Task: estimate the r²SCAN result for rhodium sulphate (R3̄, no. 148).
Answer: rigidity modulus 43 GPa and Young's modulus of elasticity 108 GPa

Q: What does HSE give for RbBa₂PCl₂ (P3̄m1, no. 164)?
A: The theoretical electronic band gap is 2.1 eV.

Q: What does derived from a search for surface states (r2SCAN+rVV10) give for Be3TeSe2 (Cc) (remark: may differ on a face or cut of like energy)?
A: The surface-to-bulk band gap ratio (semilocal DFT) is 88 %.

Q: What does r2SCAN+rVV10 give for the (001) Rh₃Pb₃Bi₄ surface (I4/mcm, no. 140)?
A: The work function Φ is 4.2 eV.